Q: What does r2SCAN give for Li₂MoF₆ [#149] (-0.5% biaxial strain in the (0001) plane)?
A: The net magnetization is 0.2 Bohr magnetons per atom.

Q: What does TPSS give for TiVO₃ [#161] (remark: not the ground state)?
A: The net magnetization is 0.6 Bohr magnetons per atom.

Task: estimate the MS-B86bl result for NiCo5Ge3 [P63/mcm] (remark: doubtful: the run may have ended in a false, metastable or unconverged electronic or spin state).
Answer: net magnetization 0.3 Bohr magnetons per atom

Task: estimate the AM05 result for Fe₃Au₈ [#12] (on the lattice of Fe3Pd8).
Answer: net magnetization 0.8 Bohr magnetons per atom

Task: estimate the HSE06 result for Cs₂KMoF₆ [#225].
Answer: net magnetization 0.3 Bohr magnetons per atom

Q: What does r2SCAN give for CrSn [P213] (remark: not the ground state)?
A: The net magnetization is 1.7 Bohr magnetons per atom.

Task: estimate the r2SCAN+SOC result for Fe₃As [#221].
Answer: net magnetization 2.1 Bohr magnetons per atom

Task: estimate the PBEsol result for Co [#166].
Answer: net magnetization 1.6 Bohr magnetons per atom
As measured, Co (P63/mmc) has a saturation moment per atom of 1.72 μB (bulk).

Q: What does BLYP give for MgNi5Sn [P4/mmm] (on the lattice of MgPd5Sn)?
A: The net magnetization is 0.2 Bohr magnetons per atom.

Task: estimate the PBEsol result for V₂Cu₃Ni₃ [#47] (+3.6% uniaxial strain along [010]).
Answer: net magnetization 0.6 Bohr magnetons per atom

Task: estimate the optPBE-vdW result for FeGe₂F₆ [#2].
Answer: net magnetization 0.4 Bohr magnetons per atom

Q: What does PBEsol+SOC give for TaCrIr₆ [#123]?
A: The net magnetization is 0.1 Bohr magnetons per atom.

Task: estimate the r2SCAN result for CoNi₄Cu₃ [#65] (on the lattice of CoNi4Ag3).
Answer: net magnetization 0.6 Bohr magnetons per atom

Task: estimate the r2SCAN result for NbNi4 [R-3m].
Answer: net magnetization 0.5 Bohr magnetons per atom

Task: estimate the HISS result for Fe7Ni2 [P-3m1] (+1.2% biaxial strain in the (0001) plane) (remark: doubtful: the cells may be in different spin or electronic states, so their differences needn't come from the stated change).
Answer: net magnetization 2.5 Bohr magnetons per atom

Q: What does PBEsol give for CsCrSO₆ [#149]?
A: The net magnetization is 0.1 Bohr magnetons per atom.